Compound; Space group; Functional; Result; experimental value
KMo2P2; I4/mmm; PBE; "ρ 4.57 g/cm3; cohesive energy 4.49 eV atom⁻¹; N(EF) 0.20 per eV per atom"; -
Rb4MgHgF8; Cmmm; r²SCAN+rVV10; "ρ 4.79 g/cm3; cohesive energy 3.84 eV atom⁻¹"; -
Pd2Ag4Au3; Cm; r²SCAN+rVV10; "ρ 13.83 g/cm3; energy relative to competing phases 20 meV/atom; cohesive energy 3.76 eV atom⁻¹; N(EF) 0.28 per eV per atom"; -
LuSF; P-3m1; r2SCAN; "ρ 6.83 g/cm3; energy relative to competing phases 15 meV/atom; cohesive energy 5.95 eV atom⁻¹"; LuSF (hexagonal β, P63/mmc): density 6.73 g/cm³ (X-ray density)